According to LAK on r²SCAN geometries, a Zn atom (bonded to 4 O; 2.35 Å from the defect) at interstitial H (charge -1; as a hydroxyl; nearest metals Zn at 2.3 Å, Zn at 2.5 Å, Zn at 2.5 Å, Zn at 2.6 Å and Ga at 2.9 Å) in amorphous InGaZnO_x (In/Ga/Zn molar ratio 1/1/4) (remark: such values missed their lab check; a learned potential made the glass; it may ionize in a larger cell; metals trap two of the electrons, and in HSE06 such forms are almost never as stable as charge +1; includes a lasting rearrangement of the glass) has a QCC C_Q for Zn-67 of -26.4 MHz.